{"compound": "LiMgNiH6", "space_group": "F-43m", "method": "DFT-r2SCAN", "ρ [g cm⁻³]": 2.54, "cohesive energy per atom [eV per atom]": 2.64, "total density of states (TDOS) at EF [per eV per atom]": 0.19}
{"compound": "Gd2NiSi2", "space_group": "C2/m", "method": "DFT-PBE", "ρ [g cm⁻³]": 7.33, "signed distance to the hull of all other phases (positive above) [meV per atom]": -6, "cohesive energy per atom [eV per atom]": 5.05, "total density of states (TDOS) at EF [per eV per atom]": 0.59}